Computed values

[GGA-PBEsol] hcp Co (P63/mmc, hexagonal), Mn-vacancy complex, in the lowest form on its migration path (remark: a doubtful electronic state): local magnetic moment on the solute atom = -2.6 μB, defect-induced change in total magnetic moment = -8.1 μB
[RPBE] α-Fe, substitutional Ru: local magnetic moment on the solute atom = 0.3 μB, defect-induced change in total magnetic moment = -0.7 μB